Computed values

At the PBEsol on HSE06 geometries level, a Li atom occupying a Ga lattice site next to a S atom occupying a N lattice site in wurtzite GaN (charge 0, spin 1/2, about Cs symmetry, nucleus: Ga with 4 N at 1.94 to 1.96 Å, 3.51 Å from the atom with the most spin, mean of 2 alike) shows a ⁶⁹Ga quadrupolar coupling constant CQ of 3.27 MHz and an integrated spin magnetization in the atom's Voronoi volume of -0.001 electrons. At the HSE level, a Fe atom occupying a Ga lattice site next to a Zn atom occupying a Ga lattice site in beta-Ga2O3 in C2/m, monoclinic (charge +1, spin 3/2, on the Ga site with 4 O at a mean 1.84 Å and the Ga site with 6 O at a mean 2.00 Å, about C1 symmetry, nucleus: Ga with 6 O at 1.91 to 2.11 Å, 3.09 Å from the atom with the most spin) (remark: the ground state is unsure) shows a ⁶⁹Ga quadrupolar coupling constant CQ of 20.0 MHz, an asymmetry parameter of the electric-field-gradient (EFG) tensor of 0.78, an integrated spin magnetization in the atom's Voronoi volume of 0.003 electrons, a s-projected spin magnetization within the atom's PAW sphere of 0.002 electrons and a p-orbital spin population in the atom's PAW sphere of 0.002 electrons.